Calculated properties

According to a calculation of effective masses (r2SCAN on HSE06's structure, without spin-orbit coupling), InLi₂BS₄ (Pc, no. 7) has an electron density-of-states effective mass of 0.80 m0, a DOS effective mass md* for holes of 1.50 m0, an avg. mh* of 1.24 m0, a minimum CB to CB+1 separation ΔE_min around the CBM of 0.22 eV, a smallest principal value of the conduction-band effective mass tensor of 0.59 m0 and a heaviest principal electron mass of 0.95 m0.
According to r2SCAN+U+rVV10, without spin-orbit coupling, at 300 K, NiMg₃O₄ (Pm-3m, no. 221) has an electron density-of-states effective mass of 3.24 m0 and a DOS effective mass md* for holes of 12.02 m0.
At the r2SCAN, without spin-orbit coupling, at 300 K level, IrAsS (Pca2₁, no. 29) shows an electron density-of-states effective mass of 0.66 m0 and a DOS effective mass md* for holes of 3.07 m0.
At the r2SCAN+rVV10 level, Ca3MoO6 (R-3) shows an electron density-of-states effective mass of 4.85 m0, a DOS effective mass md* for holes of 14.37 m0, a minimum CB to CB+1 separation ΔE_min around the CBM of 0.09 eV, a smallest principal value of the conduction-band effective mass tensor of 2.25 m0, a heaviest principal electron mass of 2.79 m0 and an absolute CBM offset between spin channels of 0.00 eV.
According to r2SCAN+rVV10, GeSbO₇As (P-1, no. 2) has an electron density-of-states effective mass of 0.45 m0, a DOS effective mass md* for holes of 16.47 m0, a minimum CB to CB+1 separation ΔE_min around the CBM of 2.30 eV, a smallest principal value of the conduction-band effective mass tensor of 0.42 m0, a heaviest principal electron mass of 0.49 m0 and an absolute CBM offset between spin channels of 0.00 eV.
At the r2SCAN, without spin-orbit coupling, at 300 K level, Al₃TlRbCs₃S₈ (C2, no. 5) shows an electron density-of-states effective mass of 1.31 m0 and a DOS effective mass md* for holes of 5.99 m0.
According to DFT (r2SCAN), ordered Mg₀.₈Zn₀.₂S (P2₁, no. 4) has an electron density-of-states effective mass of 0.27 m0, a DOS effective mass md* for holes of 1.93 m0, a minimum CB to CB+1 separation ΔE_min around the CBM of 0.96 eV, a smallest principal value of the conduction-band effective mass tensor of 0.27 m0, a heaviest principal electron mass of 0.28 m0 and an absolute CBM offset between spin channels of 0.00 eV.
At the DFT (r2SCAN) level, ordered Mg₀.₇₅Zn₀.₂₅S (Pmn2₁, no. 31) shows an electron density-of-states effective mass of 0.27 m0, a DOS effective mass md* for holes of 2.02 m0, a minimum CB to CB+1 separation ΔE_min around the CBM of 0.88 eV, a smallest principal value of the conduction-band effective mass tensor of 0.26 m0, a heaviest principal electron mass of 0.29 m0 and an absolute CBM offset between spin channels of 0.00 eV.
According to DFT (r2SCAN), ZnLi₂SiS₄ (Pc, no. 7) has an electron density-of-states effective mass of 1.40 m0, a DOS effective mass md* for holes of 1.31 m0, a minimum CB to CB+1 separation ΔE_min around the CBM of 0.08 eV, a smallest principal value of the conduction-band effective mass tensor of 0.56 m0, a heaviest principal electron mass of 2.70 m0 and an absolute CBM offset between spin channels of 0.00 eV.
According to r2SCAN+rVV10, GeAs₂O₇ (P2₁, no. 4) has an electron density-of-states effective mass of 0.43 m0, a DOS effective mass md* for holes of 9.80 m0, a minimum CB to CB+1 separation ΔE_min around the CBM of 1.97 eV, a smallest principal value of the conduction-band effective mass tensor of 0.40 m0, a heaviest principal electron mass of 0.46 m0 and an absolute CBM offset between spin channels of 0.00 eV.
At the a calculation of effective masses (r2SCAN on HSE06's structure, without spin-orbit coupling) level, Ta₄Na₆O₁₃ (P2₁, no. 4) shows an electron density-of-states effective mass of 1.19 m0, a DOS effective mass md* for holes of 5.07 m0, an avg. mh* of 3.80 m0, a minimum CB to CB+1 separation ΔE_min around the CBM of 0.01 eV, a smallest principal value of the conduction-band effective mass tensor of 0.33 m0 and an absolute CBM offset between spin channels of 0.00 eV.
According to DFT (r2SCAN), orpiment (As₂S₃) (P2₁/c, no. 14) has an electron density-of-states effective mass of 3.55 m0, a DOS effective mass md* for holes of 2.08 m0, a minimum CB to CB+1 separation ΔE_min around the CBM of 0.00 eV, a smallest principal value of the conduction-band effective mass tensor of 1.10 m0, a heaviest principal electron mass of 2.09 m0 and an absolute CBM offset between spin channels of 0.00 eV.
At the r2SCAN+rVV10 level, CdMg₂O₃ (P-3m1, no. 164) shows an electron density-of-states effective mass of 0.33 m0, a DOS effective mass md* for holes of 7.06 m0, a minimum CB to CB+1 separation ΔE_min around the CBM of 4.00 eV, a smallest principal value of the conduction-band effective mass tensor of 0.31 m0, a heaviest principal electron mass of 0.35 m0 and an absolute CBM offset between spin channels of 0.00 eV.
According to DFT (r2SCAN), BeZnS₂ (P4₁2₁2, no. 92) has an electron density-of-states effective mass of 0.71 m0, a DOS effective mass md* for holes of 2.03 m0, a minimum CB to CB+1 separation ΔE_min around the CBM of 0.17 eV, a smallest principal value of the conduction-band effective mass tensor of 0.19 m0, a heaviest principal electron mass of 1.43 m0 and an absolute CBM offset between spin channels of 0.00 eV.
According to a calculation of effective masses (r2SCAN on HSE06's structure, without spin-orbit coupling), Al₂GaLiO₂N₂ (P-4m2, no. 115) has an electron density-of-states effective mass of 0.36 m0, a DOS effective mass md* for holes of 9.69 m0, an avg. mh* of 1.30 m0, a minimum CB to CB+1 separation ΔE_min around the CBM of 1.12 eV, a smallest principal value of the conduction-band effective mass tensor of 0.33 m0 and a heaviest principal electron mass of 0.43 m0.
At the r2SCAN+U, without spin-orbit coupling, at 300 K level, Mn₄Mg₃₅GeO₄₀ (C2/m, no. 12) shows an electron density-of-states effective mass of 9.00 m0 and a DOS effective mass md* for holes of 14.95 m0.
At the r2SCAN, at 300 K level, DyNaO₂ (R-3m, no. 166) shows an electron density-of-states effective mass of 0.45 m0 and a DOS effective mass md* for holes of 9.06 m0.
At the r2SCAN+U, without spin-orbit coupling, at 300 K level, V₃CoMg₄P₁₆O₄₈ (P-1, no. 2) shows an electron density-of-states effective mass of 12.27 m0 and a DOS effective mass md* for holes of 5.26 m0.
At the r2SCAN+rVV10 level, ScSbO4 (I41/a) shows an electron density-of-states effective mass of 0.49 m0, a DOS effective mass md* for holes of 1.78 m0, a minimum CB to CB+1 separation ΔE_min around the CBM of 0.95 eV, a smallest principal value of the conduction-band effective mass tensor of 0.44 m0, a heaviest principal electron mass of 0.54 m0 and an absolute CBM offset between spin channels of 0.00 eV.